Calculated properties

Task: estimate the RPA+ on r2SCAN's orbitals result for diffusion of Si-site Sn via Si vacancies in silicon carbide (4H, q=0, unpaired electrons: 2) (remark: The program warned of lost_moment; this method missed its lab check).
Answer: migration barrier (within the (0 0 1) plane) 6.26 eV

Q: What does r2SCAN on a learned potential's paths give for Si migration by the vacancy mechanism in β-MoSi2 (space group P6222) (path: the easiest)?
A: The migration barrier is 0.45 eV.

Task: estimate the HSE06 on a learned potential's paths result for Rb migration by the vacancy mechanism in RbThSe2F (space group P21/m) (charge: 1, path: the easiest).
Answer: migration barrier 0.74 eV

Task: estimate the r2SCAN on a learned potential's paths result for interstitial Cu (Cu_{i}) diffusion in Cu2SrO2 (space group No. 141) (ion charge: 1, path: the easiest).
Answer: migration barrier 0.08 eV

Task: estimate the CCSD(T) embedded in RPA+ result for O vacancy diffusion in titania (anatase, q=+2) (remark: It builds on HSE06, in which r2SCAN's saddle lies below its minimum, so those structures may not suit this method either; not checked against measurements).
Answer: migration barrier (one hop, over the shortest distance, 2.46 Å) 0.08 eV

Task: estimate the HSE06 on a learned potential's paths result for O migration by the vacancy mechanism in BaZrWO6 (space group P-31c) (charge: -2, path: the easiest).
Answer: migration barrier 1.17 eV

Task: estimate the RPA+ on HSE06's orbitals result for diffusion of O-site F via O vacancies in silicon dioxide (α-quartz, q=+1) (remark: r2SCAN's barrier changed by +0.31 eV from the smaller supercell to the larger, so it may not be converged in the cell's size; The r2SCAN search in 72 sites also met a path whose top is at only about 4.1 eV; At the highest saddle the closed shell isn't the lowest electronic state; this method missed its lab check).
Answer: migration barrier (in all three dimensions) 4.89 eV

Task: estimate the RPA+ on HSE06's orbitals result for interstitial Li (Li_{i}) diffusion in aluminum oxide (θ-phase, q=+1) (remark: this method missed its lab check).
Answer: migration barrier (along [0 1 0]) 0.39 eV